bare Si(100), with buckled dimers (p(2×2)) versus amorphous Si3N4 with 4.3 NH2 and 4.3 NH per nm², initial uptake of SiCl4 with no inhibitor, precursor at 10 Pa / transition-state theory on rev-vdW-DF2//r2SCAN+rVV10 (no better than guessing on published processes) (remark: this method missed its lab check on sticking probabilities; first steps on ideal surfaces, not a film's selectivity; one patch of a glass that a learned potential made; the slab has a lower form; this approach missed its lab check on selectivity; uptake on bare Si may be too low) / log10 of the uptake rate on bare Si over that on Si3N4 (400 °C) -0.9 / log10 of the uptake rate on bare Si over that on Si3N4 (500 °C) -0.9